Simulation summary

1. Si(111), with one H on each top Si atom, etch step (*Si)GeCl3 + Cl2(g) → *SiCl + GeCl4(g) (Cl2 breaking the last Ge-Si back bond), 1.15 nm² cell: r2SCAN+rVV10 r(Si–Cl) for the newly formed bond, product 2.09 angstrom